DFT results

compound & space group & case & theory & result \\
\hline
Pb2AlNbO6 & Pmm2 & -0.75% biaxial strain in the (001) plane & DFT-LDA & distance from Al to its farthest first-shell neighbor 2.030 angstrom; strain along the (001) plane normal 0.684 % \\
Ba$_2$SrTi$_3$O$_9$ & Cmmm & (001) in-plane biaxial strain of -0.5% & DFT (PBEsol) & distance from Sr to its farthest first-shell neighbor 2.777 angstrom; strain along the (001) plane normal 0.340 % \\
MoAl$_2$ & I4/mmm & - & r2SCAN meta-GGA & V/N 15.2 Å3/atom \\
NaCl-type ScSb & - & under uniaxial strain of +1% in the [001] direction & DFT (PBE) & density of states within about 0.2 eV of the Fermi energy 0.181 states/eV per atom; average electron speed at the Fermi level 6.955 10⁵ m/s \\